Calculated properties

crystal; space group; system; method; remark; result
bare Ir(111); -; Cl atom (bonded to 3 Ir of the surface) of the adsorbed product of the step TaCl5 → TaCl4* + Cl*, coverage 0.98 per nm²; PBEsol ΔSCF on r2SCAN+rVV10 geometries; "not checked against measurements; the product may have lower forms"; core-level Cl 2p3/2 binding-energy shift (relative to Cl bonded to Ta in gaseous TaCl5, a mean over 5 such atoms, after adding the adsorbate-free surface's work function) -1.47 eV
a shorted capacitor of wurtzite Al0.67Sc0.33N (0001) between Rh-ended RhAl(001) electrodes; -; 8 cation planes thick, ordered alloy with zigzag chains of the rarer cation, CsCl-type RhAl strained to fit the film, abrupt single-domain model, polarized from bottom to top, with one N moved from the film's outermost layer into the electrode at the top interface, one per 83 Å², neutral cell, planes counted from the interface that the polarization points away from; r2SCAN+rVV10; "not checked against measurements; the electrode is strained by up to 5.3%"; "out-of-plane polar cation-anion offset in cation plane 7 0.47 Å; out-of-plane polar cation-anion offset in cation plane 8 0.56 Å"
polar orthorhombic (Pca21) ZrO2 with Sn on 6.25% of the cation sites; -; clamped to the polar phase's (001) plane at -2% biaxial strain, in its own lowest orientation, one quasi-random Zr30Sn2O64 cell; r2SCAN+rVV10; not checked against measurements; "shortest edge of the pseudocubic cell 4.956 Å; middle edge of the pseudocubic cell 5.170 Å; longest edge of the pseudocubic cell 5.294 Å"
RuTi; Pm-3m, no. 221; F bound to the Ru vacancy, F next to 1 Ru and 4 Ti; PBEsol on rescaled r2SCAN geometries; not checked against measurements; "binding energy of interstitial F to the vacancy (positive if they attract, without zero-point energy) 3.57 eV; binding energy of interstitial F to the vacancy (positive if they attract, with zero-point energy from r2SCAN) 3.57 eV"
gas-phase abstraction Rh(MeCp)(chd) + NH2 → Rh(cyclo[CH2CHCHCHCHCH])(MeCp) + NH3; -; chd: 1,3-cyclohexadiene; ωB97M-V//ωB97X-D3(BJ); this method missed its lab check on activation energies; activation enthalpy at 298 K (from separated reactants, doublet path) -3.5 kJ/mol
amorphous indium gallium zinc oxide with an atomic ratio of In:Ga:Zn = 4:2:3; -; "O atom (neighbours Ga at 1.84 Å (which has 4 O), Zn at 1.97 Å (4 O), In at 2.19 Å (5 O); 3.22 Å from the defect) at an O vacancy holding one H (charge 0; as H on metal; the missing O was bonded to 2 In and 2 Zn; nearest metals In at 1.9 Å, Zn at 2.2 Å, In at 2.3 Å, Zn at 2.3 Å and In at 3.3 Å)"; LAK on r2SCAN geometries; "not checked against measurements; a learned potential made the glass; this form is never the stable one in HSE06"; "isotropic ¹⁷O hyperfine coupling -84.0 MHz; principal ¹⁷O hyperfine value (smallest in size) -70.0 MHz; principal ¹⁷O hyperfine value (middle in size) -71.0 MHz; principal ¹⁷O hyperfine value (largest in size) -111 MHz"
4H-SiC; -; N-on-C substitution complexed with a vacant Si site (N_C–Va_Si), on the hexagonal site of C and the quasi-cubic site of Si, net spin 1 μB at charge 0 and 2 μB at charge -1; r2SCAN + one-dimensional multiphonon theory with HSE06 coupling; "may be a broken-symmetry spin state; other routes probably dominate; depends on where the coupling is taken; such values missed their lab check badly, and real capture can be far faster"; direct multiphonon capture cross-section at 300 K (hole capture at charge -1) 1.3e-18 cm²
F solute at the (11-24)[1-100] symmetrical tilt grain boundary in hcp Ru; -; one solute atom per 0.65 nm²; r²SCAN; "only its sign was checked against measurements; the host has moments that may be an artifact"; "Rice-Wang change in the work of separation per solute atom (negative if embrittling) (solute at its most stable site on either fracture surface) -3.76 eV; change in the work of separation per area (solute at its most stable site on either fracture surface) -0.93 J/m²"
vapor-phase SiF2 insertion into a bond of VCl4 producing V(SiClF2)Cl3; -; -; ωB97M-V//ωB97X-D3(BJ); this method missed its lab check on activation energies; activation enthalpy at 298 K (from separated reactants, doublet path) -2.5 kJ/mol
Ti; P6_3/mmc, no. 194; He_i diffusion, at the highest saddle for diffusion within the (001) plane, He next to 3 Ti; r²SCAN; rough, from a coarse k-mesh; relaxation volume 8.8 Å³
non-crystalline Ga-Zn oxide of metal composition Ga:Zn = 2:1; -; "O atom (bonded to 2 Ga and 1 Zn; 3.03 Å from the defect) at an O vacancy (charge 0; the missing O was bonded to 2 Ga and 2 Zn; nearest metals Zn at 1.6 Å, Zn at 1.6 Å, Ga at 1.9 Å, Ga at 2.5 Å and Ga at 3.5 Å)"; HSE06 on r2SCAN geometries; "such values missed their lab check; a learned potential made the glass"; quadrupole coupling C_Q of ¹⁷O 5.34 MHz
InGaZnO4; P2/m; Sn on In's site next to W on In's site, with its cations ordered, on the In site with 6 O neighbours at a mean 2.19 Å and the In site with 6 O neighbours at a mean 2.19 Å, net spin 1 μB at charge +3 and 2 μB at charge +2, in a metastable form at charge +2; HSE06 + one-dimensional multiphonon theory; "the pair isn't bound at some charges; from an extrapolated curve; such values missed their lab check badly, and real capture can be far faster"; direct multiphonon capture cross-section at 450 K (electron capture at charge +3) 5.2e-14 cm²
reaction Cu(acac)2* → Cu(acac)* + acac* on Al-terminated θ-CuAl2(001) precovered with 1.1 acac per nm²; -; 1.83 nm² cell, acac: acetylacetonate; optB88-vdW//rev-vdW-DF2; "the same calculation in rev-vdW-DF2 missed its lab check on clean surfaces' barriers; the saddle has no imaginary mode on a rigid slab; the clean surface's value is doubtful; it binds differently on the clean surface"; energy of the transition state less that on the clean surface, both relative to the gas -0.65 eV
HfN (100) surface, bare before adsorption, with 1.2 × 10¹⁴ F atoms/cm² adsorbed; -; reaction 1/2 F2(g) → F(surface), 0.81 nm² cell; RPBE//r2SCAN+rVV10; not checked against measurements; mean reaction energy (from zero up to this coverage) -5.01 eV
Si(100)-(2×1) with a monolayer of hydrogen (one H on every dimerized Si); -; reaction Si-H* + SiH2(NMe2)2 → Si-SiH2(NMe2)* + HNMe2 (ligand exchange on a hydrogen-ended surface), 1.18 nm² cell; transition-state theory on HSE06-D3(BJ)//r2SCAN+rVV10 with a CCSD(T) cluster correction; "not checked against measurements; a higher saddle may lie on the way"; "log10 of the rate constant of crossing the barrier in s⁻¹ (from the adsorbed state, 100 °C) -4.4; log10 of the rate constant of crossing the barrier in s⁻¹ (from the adsorbed state, 200 °C) -0.9; log10 of the rate constant of crossing the barrier in s⁻¹ (from the adsorbed state, 300 °C) 1.4; log10 of the rate constant of crossing the barrier in s⁻¹ (from the adsorbed state, 400 °C) 3.0"
cubic SrTiO3 (Pm-3m) doped with Ce on 12.5% of the Ti sites (2.1×10²¹ cm⁻³); -; periodic array of neutral dopants, at the undoped r2SCAN lattice, no spin-orbit coupling; HSE06 on r2SCAN geometries; "not checked against measurements; forms that distort the whole host were lower"; number of free carriers per dopant in the host's bands 0.00
alpha-quartz SiO2; P3_221, no. 154; S-on-O substitution complexed with a Cu interstitial (S_O–Cu_i), charge 0, spin 1/2, about C1 symmetry, nucleus: Cu with 2 O at 2.15 to 2.22 Å, 1 S at 2.22 Å and 1 Si at 2.26 Å, part of the defect and with the most spin; HSE; this charge is never the stable one; "net spin on the atom (in its Voronoi cell) 0.308 electrons; net s spin on the atom (in its PAW sphere) 0.050 electrons; net p spin on the atom (in its PAW sphere) 0.037 electrons; net d spin on the atom (in its PAW sphere) 0.061 electrons"
NiSi2; Fm-3m, no. 225; fluorite-type structure, in tension along [111], other stresses relaxed; r²SCAN; -; "strain energy (at 15% tensile strain) 138.2 meV/atom; strain energy (at 17.5% tensile strain) 176.2 meV/atom; strain energy (at 20% tensile strain) 216.3 meV/atom; strain energy (at 22.5% tensile strain) 258.9 meV/atom; strain energy (at 25% tensile strain) 304.1 meV/atom"
HfO2; Pca2_1, no. 29; N-on-O substitution complexed with a Sc-on-Hf substitution (N_O–Sc_Hf), in its lowest form at each charge; r²SCAN; "the supercell may bias an open shell's anisotropy; not checked against measurements"; "lowest principal value of the elastic dipole (positive if it expands the crystal) (charge +3, Fermi level at the valence band top) 2.6 eV; middle principal value of the elastic dipole (positive if it expands the crystal) (charge +3, Fermi level at the valence band top) 10.1 eV; highest principal value of the elastic dipole (positive if it expands the crystal) (charge +3, Fermi level at the valence band top) 16.6 eV"
wurtzite GaN; P63mc; In on Ga's site next to Mn on Ga's site, charge +1, spin 3/2, about C1 symmetry, nucleus: Mn with 4 N at 1.86 to 1.93 Å, part of the defect and with the most spin; HSE; "transition-metal guests' couplings missed their lab check; the orbital term is left out, and may be large"; "principal ⁵⁵Mn hyperfine value (smallest in size) -44.7 MHz; principal ⁵⁵Mn hyperfine value (middle in size) -76.4 MHz; principal ⁵⁵Mn hyperfine value (largest in size) -131 MHz; core-polarization part of the isotropic ⁵⁵Mn hyperfine coupling -253 MHz"
NbC; Fm-3m, no. 225; in tension along [111], other stresses relaxed; RPBE; past the first instability in r2SCAN; "true tensile stress (at 27.5% tensile strain) 71.3 GPa; true tensile stress (at 30% tensile strain) 72.5 GPa; true tensile stress (at 32.5% tensile strain) 73.0 GPa; true tensile stress (at 35% tensile strain) 73.0 GPa; true tensile stress (at 37.5% tensile strain) 72.3 GPa; true tensile stress (at 40% tensile strain) 69.9 GPa"
clean monoclinic ZrO2(-111); -; ordered monolayer of the carboxylic acid C7H5F9O2 (R-COOH → RCOO* + H*, R = 1H,1H,2H,2H-perfluorohexyl, H* on a surface anion); r2SCAN+rVV10 on rev-vdW-DF2 geometries; "not checked against measurements; a small difference, which magnifies errors"; reaction energy per added molecule (on going from 2.25 to 3.38 per nm², negative if favourable) -2.3 eV
non-crystalline In-Ga oxide of metal composition In:Ga = 3:1; -; "In atom (bonded to 5 O; to 6 O without the defect; 2.33 Å from the defect) at an O vacancy (charge +2; the missing O was bonded to 3 In and 1 Ga; nearest metals In at 2.2 Å, Ga at 2.2 Å, In at 2.3 Å, In at 2.5 Å and In at 3.3 Å)"; LAK on r2SCAN geometries; "such values missed their lab check, which had only other elements; a learned potential made the glass; the structure isn't a minimum in HSE06; the sign means little, as η is near 1"; quadrupole coupling C_Q of ¹¹⁵In -176 MHz
the gas-phase abstraction Nb((CH3)3CN)(N(CH3)2)3 + OH → Nb((CH3)3CN)(CH3NCH2)(N(CH3)2)2 + H2O; -; -; PW6B95-D3(BJ)//ωB97X-D3(BJ); the same calculation in ωB97M-V missed its lab check on transition metals' reaction enthalpies; reaction enthalpy at 298 K -123.1 kJ/mol
LaCl3 (10-10) surface; -; top La atom (originally bonded to 8 Cl) carrying 2 PF3, 1.96 nm² cell; r2SCAN+rVV10; a state may be metastable; "Bader charge of the La atom 2.08 e; total Bader charge of the ligands 0.03 e; outward displacement of the La atom -0.06 Å; length of the La atom's shortest bond to the surface 2.75 Å; number of the La atom's remaining bonds to the surface 7"
shorted PbTiO3-based FeCAP (P4mm phase, (001) orientation) with Ag(001) electrodes; -; 16 cation planes thick, ending in TiO2 below and PbO above, fcc Ag strained to fit the film, abrupt single-domain model, polarized toward the top interface, reached by spontaneous reversal from the opposite polarity; RPBE on r2SCAN+rVV10 geometries; "the same calculation in HSE06 missed its lab check; the electrode is strained by up to 5.0%; sensitive to the k-mesh; a band edge is near the Fermi level in r2SCAN+rVV10, so carriers may spill into the film"; "electron barrier (interface that the polarization points away from) 0.93 eV; electron barrier (interface that the polarization points toward) 0.08 eV; hole barrier (interface that the polarization points away from) 0.80 eV; hole barrier (interface that the polarization points toward) 1.65 eV"
an O vacancy near the interface of amorphous Al2O3 on ZnO(11-20); -; 2.1 Å into the amorphous Al2O3 from interface 1, at a site bonded to 3 Al; TASK; "one site in one model; one charge is only metastable; not converged with the cell's size; a lower structure may be missing; the same calculation in HSE06 missed its lab check"; transition level above valence band of ZnO (+2/0) 3.28 eV
an N vacancy with added F near the interface of Si3N4 on Si(001); -; 2.1 Å into the amorphous Si3N4 from interface 1; HSE; "one site in one model; one charge is only metastable; includes a wider rearrangement of the stack; this method missed its lab check"; transition level above valence band of Si (-1/-2) 2.26 eV
Si–O bond cleavage in SiF3-OSiH3 (a cluster model of SiO2) by F⁻ in aqueous solution; -; 6 further explicit waters, etchant at 1 mol/L, associative path; ωB97M-V/C-PCM//B3LYP-D4; this method missed its lab check; "Gibbs energy barrier at 25 °C (largest rise from the reactants or any minimum reached first) 29.7 kJ/mol; log10 of the Eyring rate per bond in s⁻¹ (25 °C, 1 mol/L of etchant) 7.6"
non-crystalline In-Zn oxide of metal composition In:Zn = 1:1; -; "O atom (bonded to 3 In; to 3 In and 1 Zn without the defect; 2.60 Å from the defect) at an O vacancy (charge 0; the missing O was bonded to 1 In and 2 Zn; nearest metals In at 1.2 Å, Zn at 1.8 Å, Zn at 1.8 Å, In at 3.4 Å and Zn at 3.5 Å)"; r²SCAN; "such values missed their lab check; a learned potential made the glass"; "quadrupole coupling C_Q of ¹⁷O 4.56 MHz; field-gradient asymmetry η 0.34"
bare TiN(100); -; "B atom (in BH2; bonded to 2 H, and to N and Ti of the surface) of the adsorbed product of the step BH3 → BH2* + H*, coverage 0.86 per nm²"; r2SCAN on r2SCAN+rVV10 geometries; the product may have lower forms; "Bader charge of B (ground state) 1.57 e; Bader charge of B (with the core hole, counting its charge) 0.01 e; adsorbate's gain of Bader electrons with the core hole (which overstates the charge transfer) 1.35"
zinc-blende GaAs; F-43m; Ir on Ga's site, net spin 1 μB at charge +1 and 2 μB at charge 0; HSE; "the spin is unsure; such energies were too low in their lab check"; "vertical emission energy if radiative (electron capture at charge +1) 0.69 eV; vertical photoionization energy (electron release from charge 0) 0.98 eV; vertical emission energy if radiative (hole capture at charge 0) 0.37 eV; vertical photoionization energy (hole release from charge +1) 0.66 eV"